{"compound": "Nb2V3Mo2", "space_group": "R-3m", "method": "r2SCAN", "D(EF) [per eV per atom]": 0.92}
{"compound": "Pa2CsO6", "space_group": "Fd-3m, #227", "method": "r2SCAN", "D(EF) [per eV per atom]": 0.58}